Simulation summary

| crystal | case | method | remark | thermochemical threshold energy at 0 K [eV] |
|---|---|---|---|---|
| gas-phase ion-pair formation e⁻ + SiH3(SMe) → SiH2(SMe)⁺ + H⁻ + e⁻ | - | B2GP-PLYP-D3(BJ)//ωB97X-D3(BJ) | not checked against measurements | 10.10 |
| the gas-phase dissociative electron attachment e⁻ + iPrNH2 → iPr + NH2⁻ | parent molecule: isopropylamine | CCSD(T)//ωB97X-D3(BJ) | not checked against measurements | 2.88 |
| O-atom loss on electron ionization of gaseous TeO2Cl (products: TeOCl⁺ + O + 2 e⁻) | - | ωB97M-V//ωB97X-D3(BJ) | not checked against measurements | 11.50 |
| the gas-phase ion-pair formation e⁻ + W(CO)2(PH3) → W(CO)(PH3)⁻ + CO⁺ + e⁻ | - | B2GP-PLYP-D3(BJ)//ωB97X-D3(BJ) | not checked against measurements | 15.82 |
| the gas-phase dissociative ionization e⁻ + GeFCl → GeF + Cl⁺ + 2 e⁻ | - | r2SCAN-D4//ωB97X-D3(BJ) | not checked against measurements | 17.31 |
| process AlF(NH2)(g) + e⁻ → Al(NH2)(g) + F⁺(g) + 2e⁻ | - | r2SCAN-D4//ωB97X-D3(BJ) | not checked against measurements | 22.70 |
| e + SiCl3(NSi2H6) → NSi2H6 + SiCl3+ + 2e (dissociative ionization, gas phase) | - | B2GP-PLYP-D3(BJ)//ωB97X-D3(BJ) | not checked against measurements | 12.86 |
| gas-phase dissociative ionization e⁻ + TiF2(NMe2) → TiF(NMe2)⁺ + F + 2 e⁻ | - | B2GP-PLYP-D3(BJ)//ωB97X-D3(BJ) | not checked against measurements | 13.04 |
| process MoHCl(g) + e⁻ → MoH(g) + Cl⁺(g) + 2e⁻ | - | CCSD(T)//ωB97X-D3(BJ) | not checked against measurements | 16.75 |
| dissociative electron capture by gaseous CoF(CO)2 to form the CoF(CO)⁻ anion and neutral CO | - | PBE0-D3(BJ)//ωB97X-D3(BJ) | not checked against measurements | -0.52 |
| gas-phase dissociative electron attachment e⁻ + TaCl3(NMe2) → TaCl2(NMe2) + Cl⁻ | - | ωB97M-V//ωB97X-D3(BJ) | not checked against measurements; a ground state's spin is unsure; spin-contaminated | 0.97 |
| gas-phase dissociative electron attachment e⁻ + Mo(NtBu)Cl2 → MoCl2 + NtBu⁻ | - | B2GP-PLYP-D3(BJ)//ωB97X-D3(BJ) | not checked against measurements | 5.05 |
| gas-phase negative ion formation via e⁻ + OsBr2 → OsBr⁻ + Br | - | B2GP-PLYP-D3(BJ)//ωB97X-D3(BJ) | not checked against measurements; includes a large, rough spin-orbit shift | 1.74 |
| gas-phase ion-pair formation e⁻ + BMe2(OH2) → BMe(OH2)⁺ + CH3⁻ + e⁻ | - | r2SCAN-D4//ωB97X-D3(BJ) | not checked against measurements | 9.59 |
| gas-phase dissociative electron attachment e⁻ + ZnEt2(OH2) → ZnEt(OH2)⁻ (as loosely held pieces) + C2H5 | - | B2GP-PLYP-D3(BJ)//ωB97X-D3(BJ) | not checked against measurements | 1.76 |
| gas-phase dissociative electron attachment e⁻ + ReO3Me → ReO2Me + O⁻ | - | ωB97M-V//ωB97X-D3(BJ) | not checked against measurements | 4.88 |
| the gas-phase dissociative ionization e⁻ + SiFClBrI → SiClBrI⁺ + F + 2 e⁻ | - | ωB97M-V//ωB97X-D3(BJ) | not checked against measurements | 13.88 |
| gas-phase negative ion formation via e⁻ + HfHF → HfF⁻ + H | - | B2GP-PLYP-D3(BJ)//ωB97X-D3(BJ) | not checked against measurements | 2.50 |
| dissociative electron attachment to gas-phase Cu(NH3) giving Cu⁻ + NH3 | - | PBE0-D3(BJ)//ωB97X-D3(BJ) | not checked against measurements | -0.57 |
| the gas-phase dissociative electron attachment e⁻ + BiMe3 → BiMe2⁻ + CH3 | - | CCSD(T)//ωB97X-D3(BJ) | not checked against measurements | 1.21 |
| gas-phase ion-pair dissociation e⁻ + CClBrI2 → CBrI2⁺ + Cl⁻ + e⁻ | - | PBE0-D3(BJ)//ωB97X-D3(BJ) | not checked against measurements | 6.81 |
| process COBr(g) + e⁻ → CBr(g) + O⁺(g) + 2e⁻ | - | r2SCAN-D4//ωB97X-D3(BJ) | not checked against measurements | 21.36 |
| process RhCl(CO)2(g) + e⁻ → Rh(CO)2(g) + Cl⁺(g) + 2e⁻ | - | PBE0-D3(BJ)//ωB97X-D3(BJ) | not checked against measurements | 16.65 |
| gas-phase dissociative ionization e⁻ + GaCl3(PMe3) → GaCl2(PMe3) + Cl⁺ + 2 e⁻ | - | r2SCAN-D4//ωB97X-D3(BJ) | not checked against measurements | 17.45 |
| gas-phase negative ion formation via e⁻ + GaH3(CO) → GaH2(CO)⁻ + H | - | r2SCAN-D4//ωB97X-D3(BJ) | not checked against measurements | 1.69 |
| gas-phase dissociative ionization e⁻ + GaCl(NEt2) → GaCl + NEt2⁺ (rearranged) + 2 e⁻ | - | ωB97M-V//ωB97X-D3(BJ) | not checked against measurements | 5.82 |
| gas-phase DEA reaction TiCl3(NH2) + e⁻ → TiCl2(NH2) + Cl⁻ | - | r2SCAN-D4//ωB97X-D3(BJ) | not checked against measurements | 0.70 |
| gas-phase negative ion formation via e⁻ + RuClBr3 → RuBr3⁻ + Cl | - | CCSD(T)//ωB97X-D3(BJ) | not checked against measurements; a large triples correction | -1.35 |
| gas-phase dissociative electron attachment e⁻ + SbH2Ph → SbH2 + Ph⁻ | - | B2GP-PLYP-D3(BJ)//ωB97X-D3(BJ) | not checked against measurements | 1.80 |
| gas-phase dipolar dissociation e⁻ + Mg(NH2) → Mg⁺ + NH2⁻ + e⁻ | - | CCSD(T)//ωB97X-D3(BJ) | not checked against measurements | 8.83 |
| I-atom loss on electron ionization of gaseous GeBr2I (products: GeBr2⁺ + I + 2 e⁻) | - | PBE0-D3(BJ)//ωB97X-D3(BJ) | not checked against measurements | 10.58 |
| loss of neutral NO on electron ionization of gas-phase Rh(NO) to leave Rh⁺ and 2 free electrons | - | CCSD(T)//ωB97X-D3(BJ) | not checked against measurements; a large triples correction; an atom's spin-orbit lowering may be too small | 10.23 |